DFT results

rock-salt GaTe [Fm-3m], (110) surface, 6.1 Å film | HSE06 | mean density of states in a window of roughly ±0.2 eV centred on E_F 0.384 states/eV per atom
tetragonal Ag2Cu3 intermetallic [P4/nmm] | GAM | mean density of states in a window of roughly ±0.2 eV centred on E_F 0.300 states/eV per atom
tetragonal FeZn intermetallic [P4/mmm] | HSE06 | mean density of states in a window of roughly ±0.2 eV centred on E_F 0.331 states/eV per atom | spin polarization P close to the Fermi level -34.02 % | highest spin magnetic moment among all atomic sites 3.049 Bohr magnetons
UAsTe [P4/nmm] | r2SCAN | mean density of states in a window of roughly ±0.2 eV centred on E_F 0.971 states/eV per atom | spin polarization P close to the Fermi level 85.49 % | highest spin magnetic moment among all atomic sites 2.500 Bohr magnetons [observed: UAsTe (I4/mmm): ordered moment 1.29 μB (for U, neutron diffraction)]
orthorhombic ScPtIn2 intermetallic [Cmcm], (001) facet, 11.4 Å thick | r2SCAN+SOC | mean density of states in a window of roughly ±0.2 eV centred on E_F 0.540 states/eV per atom
tetragonal Ti3FeIr2 intermetallic [P4/mmm], (101) facet, 11.2 Å thick | r2SCAN+rVV10 | mean density of states in a window of roughly ±0.2 eV centred on E_F 0.657 states/eV per atom
MgNbCo2, (110) film, about 11 Å thick, with Ga for the outermost Mg | PBEsol | mean density of states in a window of roughly ±0.2 eV centred on E_F 0.855 states/eV per atom | spin polarization P close to the Fermi level 13.65 % | highest spin magnetic moment among all atomic sites 0.354 Bohr magnetons
Ta3NbMn2, (110) film, about 9 Å thick ({110} on the underlying cubic axes) | PBEsol | mean density of states in a window of roughly ±0.2 eV centred on E_F 1.070 states/eV per atom
Pt7Sn3 [C2/m], (100) surface, 15.2 Å film | r2SCAN | mean density of states in a window of roughly ±0.2 eV centred on E_F 0.326 states/eV per atom
hexagonal TaW2MoN4 (tantalum tungsten molybdenum nitride) [P-6m2], (11-20) facet, 4.3 Å thick | AM05 | mean density of states in a window of roughly ±0.2 eV centred on E_F 0.526 states/eV per atom
tetragonal Ir5InAl4 intermetallic [P4/mmm] | HSE06 | mean density of states in a window of roughly ±0.2 eV centred on E_F 0.188 states/eV per atom
tetragonal YRh2Zn2 intermetallic [P4/mbm], (100) facet, 14.4 Å thick | HSE12 | mean density of states in a window of roughly ±0.2 eV centred on E_F 0.281 states/eV per atom
tetragonal Sc4ZrAg5 intermetallic [P4/mmm] | LDA | mean density of states in a window of roughly ±0.2 eV centred on E_F 0.994 states/eV per atom
monoclinic Sc3Se2S2 (001) [C2/m], 12.8 Å thick | PBEsol | mean density of states in a window of roughly ±0.2 eV centred on E_F 0.286 states/eV per atom
cubic MgAgBi intermetallic [F-43m], (110) facet, 7.0 Å thick | HSEsol (remark: doubtful) | mean density of states in a window of roughly ±0.2 eV centred on E_F 0.121 states/eV per atom
cubic HfRhCuZn intermetallic [F-43m], (110) facet, 4.4 Å thick | r2SCAN+SOC | mean density of states in a window of roughly ±0.2 eV centred on E_F 0.729 states/eV per atom
tetragonal V2WRh intermetallic [P4/mmm], (110) facet, 8.6 Å thick | rVV10 | mean density of states in a window of roughly ±0.2 eV centred on E_F 1.033 states/eV per atom
orthorhombic HfZr3N2 (hafnium zirconium nitride) [Amm2], (010) facet, 15.2 Å thick | PBEsol | mean density of states in a window of roughly ±0.2 eV centred on E_F 0.653 states/eV per atom
Sr3Au2Ge2 (strontium gold germanide), (001)-oriented film, ≈14-Å-thick layer, indices in the ordered crystal's lattice basis | r2SCAN | mean density of states in a window of roughly ±0.2 eV centred on E_F 0.790 states/eV per atom
Cr3Mn4 [I4/mmm], (001) surface, 9.7 Å film | LDA | mean density of states in a window of roughly ±0.2 eV centred on E_F 1.285 states/eV per atom
tetragonal AgCu3 intermetallic [P4/nmm], (100) facet, 8.2 Å thick | PBEsol | mean density of states in a window of roughly ±0.2 eV centred on E_F 0.331 states/eV per atom
hexagonal Nb2PdAl3 intermetallic [P63/mmc], (10-10) facet, 9.0 Å thick | r2SCAN | mean density of states in a window of roughly ±0.2 eV centred on E_F 0.645 states/eV per atom
tetragonal Zr2Ti2CrN5 (zirconium titanium chromium nitride) [I4/mmm] | PBEsol | mean density of states in a window of roughly ±0.2 eV centred on E_F 0.381 states/eV per atom | spin polarization P close to the Fermi level -7.87 % | polycrystalline shear modulus in the Voigt-Reuss-Hill approximation 167.2 GPa | Young's modulus (Voigt–Reuss–Hill average) 414.1 GPa | elastic modulus C11 487.8 GPa | elastic modulus C12 189.1 GPa
tetragonal LaFeCoB2 (lanthanum iron cobalt boride) [I-4m2], (100) facet, 7.3 Å thick | vdW-DF-C09 | mean density of states in a window of roughly ±0.2 eV centred on E_F 0.654 states/eV per atom